Computed values

When Ag2AuBa3Bi3 (P63/mmc) is calculated with r²SCAN, the volume is 33.3 Å³ per atom.

We ran PBE on AsMnNi (Pnma) and found that its net moment is 0.00 μB per atom.

We ran r²SCAN+rVV10 on GaMgSbTe (R3m) and found that its density is 4.62 g/cm³ and its cohesive energy is 3.11 eV/atom.

We ran r²SCAN+rVV10 on Ag3I14Ti3 (P1) (remark: the magnetic order is undecided) and found that its net moment is 0.05 μB per atom.

We ran r²SCAN on BiSI (bismuth sulfoiodide) (I41md) and found that its density is 5.74 g/cm³, its energy above competing phases is 26 meV/atom and its cohesive energy is 2.62 eV/atom. In experiments on BiSI (Pnma), the density is 6.87 g/cm³ (298 K, X-ray).

When AsTe2Tl (I41md) is calculated with r²SCAN+rVV10, the net moment is 0.00 μB per atom.

When BaLaNO (P21/c) is calculated with PBE, the volume is 20.2 Å³ per atom.

When K2Lu2MnO5 (P3m1) is calculated with r²SCAN, the largest atomic moment is 3.91 μB, the magnetisation is 0.00 T and the lead of parallel spins over the best other order is -183 meV per magnetic atom.